Calculated properties

| Compound | System | Functional | Shortest bond length Al-Al [Å] | Longest bond length Al-Al [Å] | Bond length Al-N (to the adsorbate) [Å] |
|---|---|---|---|---|---|
| bare Al(111) | surface Al atom (bonded to 9 Al, and to N of the adsorbate; 0.3 Å above the adsorbate-free surface's top heavy atom) beside intact adsorbed aniline, coverage 0.91 per nm² | r2SCAN+rVV10 | 2.84 | 3.02 | 2.20 |